When WF6 adsorbed on hydroxylated monoclinic ZrO2(-111), with 4.5 bridging OH per nm² (coverage 0.75 per nm², intact) is calculated with r2SCAN+rVV10 (remark: a bond of the surface opens), the shortest F_ads–Zr_surf bond distance is 2.11 Å, the shortest W_ads–O_surf bond distance is 1.96 Å, the shortest H···F hydrogen-bond distance (surface O-H donor) is 1.82 Å and the largest change in W–F bond distance upon adsorption is 0.292 Å.
When the etch step *Al + *OH + HF(g) → *Al-F + H2O(g) (HF turning OH into H2O; once the site has reacted with 1 HF) on bare α-Al2O3(0001) (1.37 nm² cell) is calculated with rev-vdW-DF2//r2SCAN+rVV10 (remark: not checked against measurements; a barrierless path may exist; a higher saddle may lie on the way; a lower path may exist; a surface atom is also pulled from its site; the saddle covers only a later part of the step), the activation barrier relative to the adsorbed state is 1.74 eV and the transition state energy with respect to the separated reactants is 1.07 eV.
We ran rev-vdW-DF2 on the reaction Al(iPr-amd)I* → AlI* + iPr-amd* on Al/Ni-terminated NiAl(110) (iPr-amd: N,N'-diisopropylacetamidinate) (remark: this method missed its lab check; a bond is so stretched that an adsorbate may be little more than its pieces; the saddle has no imaginary mode on a rigid slab; the barrier may be far too high, as the path may not begin at the reactant's lowest pose; DFT didn't follow the whole path) and found that its energy barrier for the surface reaction from the adsorbed initial state is 1.11 eV.
We ran PBE0-D3(BJ)//ωB97X-D3(BJ) on the gas-phase ion-pair formation e⁻ + TiClBr2 → TiBr2⁺ + Cl⁻ + e⁻ (remark: not checked against measurements) and found that its 0 K thermochemical limit for the reaction is 8.86 eV.